compound, symmetry, method, volume [Å³/atom]
rhombohedral BaSrAuI (barium strontium gold iodide), "R3m, #160", r2SCAN+rVV10, 38.5
monoclinic intermetallic Ni4Rh2Zn, "C2/m, #12", r2SCAN meta-GGA, 11.9
K3Au3Cl8, C2/c, r2SCAN+rVV10, 26.3
triclinic CH5SeSBr3, "P1, #1", r2SCAN+rVV10, 17.6
NaUVO5, C2/c, r2SCAN+U, 14.8
orthorhombic K2CaCdP2 (potassium calcium cadmium phosphide), "Ibam, #72", r2SCAN+rVV10, 27.9
monoclinic intermetallic ZrTi2Nb6, "C2/m, #12", r2SCAN meta-GGA, 18.4
tetragonal Ba2Cu2HgO6Sr, "P4/mmm, #123", r2SCAN+U, 16.6
orthorhombic Cs2ITe, "Cmcm, #63", r2SCAN+rVV10, 45.9
tetragonal MnSn4Se5 (manganese tin selenide), "I4, #79", r2SCAN+rVV10, 25.9
rhombohedral InNaO12P3Ta, "R3c, #161", r2SCAN meta-GGA, 13.7
LiPbNpCl6, P-31c, r2SCAN+U, 28.2
monoclinic Li3Ca2PaS6 (lithium calcium protactinium sulfide), "C2/m, #12", r2SCAN meta-GGA, 20.9
monoclinic C12H12BrP, "C2/m, #12", r2SCAN+rVV10, 10.9
monoclinic C14H8Cl2O2, "P2/c, #13", r2SCAN+rVV10, 10.8
monoclinic intermetallic Hf2Ni6Pt, "C2/m, #12", r2SCAN meta-GGA, 13.2
CsCo2P6O18, C2/m, r2SCAN+U, 14.3
orthorhombic intermetallic V2Rh3Cu, "Cmmm, #65", r2SCAN meta-GGA, 13.2
tetragonal RaLa2FeS5 (radium lanthanum iron sulfide), "I4/mcm, #140", r2SCAN meta-GGA, 24.6
Ba6PdAs2N, P21/c, r2SCAN+rVV10, 34.4
PoS2, C2/m, r2SCAN+rVV10, 26.9
monoclinic Cs2KTlO3 (cesium potassium thallium oxide), "C2/m, #12", r2SCAN+rVV10, 23.2
monoclinic intermetallic Zn5Ga3Al3, "C2, #5", r2SCAN meta-GGA, 16.6
hexagonal C2SiTa4Zn, "P-6m2, #187", r2SCAN meta-GGA, 14.0